DFT results

Within transition-state theory on RPBE with PBEsol's prefactor, a single Si adatom on the Rh(110) surface (remark: the same calculation in r2SCAN+rVV10 missed its lab check on barriers; the prefactor is assumed, and may be tenfold off) is found to have a rate per path of the adatom exchange mechanism with a surface-layer atom at 25 °C of 8500 s⁻¹, a rate per path of the adatom exchange mechanism with a surface-layer atom at 100 °C of 450000 s⁻¹, a rate per path of the adatom exchange mechanism with a surface-layer atom at 250 °C of 4.1e+07 s⁻¹ and a rate per path of the adatom exchange mechanism with a surface-layer atom at 400 °C of 5e+08 s⁻¹.
Bi substituting for Ge (BiGe) in α-germanium monoselenide in #62 (with the pure elements as reservoirs) was studied in r²SCAN+rVV10 with HSE06 band edges (remark: not checked against measurements), where its defect formation energy E^f for a mid-gap Fermi level equals 0.17 eV and its favoured charge state with the Fermi energy at the middle of the band gap equals 1 e.